DFT results

According to r2SCAN+rVV10, CdSn2O2IBr (Cm) has a m_e* at 9° from a of 0.24 m0, an effective electron mass in the b direction of 0.39 m0 and an electron effective mass at 9° from c* of 1.5 m0. At the r2SCAN+U level, NaPb2MoF8 (P2/m) shows an effective electron mass at 24° to the [10−1] direction of 0.63 m0, an effective electron mass at 9° to the [101] direction of 1.1 m0 and an effective electron mass in the b direction of 1.5 m0. According to DFT (r2SCAN), monoclinic copper niobate (P21/c) has an effective electron mass in the b direction of 6.3 m0, a m_n* at 23° to the bc-plane normal of 14 m0 and a m_e* at 23° from c of 18 m0. At the DFT (r2SCAN) level, MgPtCm2O6 (P21/c) shows an effective electron mass in the b direction of 1.8 m0, an electron effective mass at 14° from c* of 3.1 m0 and a m_e* at 14° from a of 3.8 m0. At the r2SCAN+rVV10 level, PrLuSe3 (Cmcm) shows an effective mass of electrons along the crystallographic a axis of 0.38 m0, a conduction-band effective mass along c of 0.62 m0 and an effective electron mass in the b direction of 0.78 m0. At the DFT (r2SCAN) level, Na2CdSnO4 (P2/m) shows an electron effective mass at 7° from c* of 0.36 m0 and a m_e* perpendicular to that axis of 0.30 m0. According to DFT (r2SCAN), LaPtF7 (P21/c) has a m_e* at 11° from c of 8.2 m0, a m_n* at 11° to the bc-plane normal of 26 m0 and an effective electron mass in the b direction of 33 m0. According to r2SCAN+U, Ba2LaWO6 (P21/c) has an effective electron mass in the b direction of 0.59 m0, a m_e* at 3° from a of 0.64 m0 and an electron effective mass at 3° from c* of 4.8 m0. At the r2SCAN+rVV10 level, Ba3GdInS6 (R-3c) shows an ab-plane effective electron mass of 1.7 m0 and a conduction-band effective mass along c of 0.46 m0. At the r2SCAN+rVV10 level, LiYUSe4 (Imma) shows a conduction-band effective mass along c of 3.6 m0, an effective electron mass in the b direction of 4.5 m0 and an effective mass of electrons along the crystallographic a axis of 7.0 m0. According to r2SCAN+rVV10, LiCl2 (P-1) has an effective electron mass at 24° to the [111] direction of 0.68 m0 and a m_n* at 24° to the bc-plane normal of 23 m0. At the r2SCAN+rVV10 level, RbTlPdCl4 (Pmmm) shows an effective electron mass in the b direction of 0.76 m0, a conduction-band effective mass along c of 0.83 m0 and an effective mass of electrons along the crystallographic a axis of 7.1 m0. At the r2SCAN+rVV10 level, CsRbIn2I8 (R-3) shows an ab-plane effective electron mass of 0.52 m0 and a conduction-band effective mass along c of 1.7 m0. According to r2SCAN+rVV10, C15H19N (P-1) has a m_e* at 2° from a of 3.9 m0, a conduction-band effective mass 16° off the ac-plane normal of 13 m0 and a m_e* at 17° from c of 33 m0. At the r2SCAN+rVV10 level, Li2CaNpTe4 (P2/m) shows an effective mass of electrons in the [10−1] direction of 1.4 m0, an effective electron mass at 2° to the [101] direction of 3.7 m0 and an effective electron mass in the b direction of 19 m0. According to DFT (r2SCAN), Sr2NbN3 (Cmc21) has an effective electron mass in the b direction of 0.97 m0, a conduction-band effective mass along c of 1.0 m0 and an effective mass of electrons along the crystallographic a axis of 1.2 m0. According to r2SCAN+rVV10, Rb2KGaBi2 (Ibam) has an effective mass of electrons along the crystallographic a axis of 0.084 m0, a conduction-band effective mass along c of 0.094 m0 and an effective electron mass in the b direction of 0.11 m0. At the r2SCAN+rVV10 level, RbLaPuBr6 (P-31c) shows an ab-plane effective electron mass of 38 m0. According to DFT (r2SCAN), Bi6MgO4(PO4)4 (P-1) has an effective electron mass at 6° to the [111] direction of 0.67 m0, an effective electron mass at 13° to the [11−1] direction of 2.4 m0 and an effective electron mass at 2° to the [1−10] direction of 3.6 m0. At the DFT (r2SCAN) level, RbAlF4 (rubidium tetrafluoroaluminate) (P4/mbm) shows an ab-plane effective electron mass of 0.51 m0 and a conduction-band effective mass along c of 0.50 m0. According to r2SCAN+U, MgV3(SO4)6 (P1) has a conduction-band effective mass at 24° to the b direction of 45 m0. At the DFT (r2SCAN) level, BaSrGe (Pnma) shows an effective electron mass in the b direction of 0.087 m0, an effective mass of electrons along the crystallographic a axis of 0.40 m0 and a conduction-band effective mass along c of 0.49 m0. At the r2SCAN+U level, CsBa2Mn2F11 (I4/mmm) shows an ab-plane effective electron mass of 5.2 m0. At the DFT (r2SCAN) level, SrGeP2 (C2/c) shows a m_e* at 9° from a of 0.34 m0, an effective electron mass in the b direction of 0.38 m0 and an electron effective mass at 9° from c* of 4.2 m0.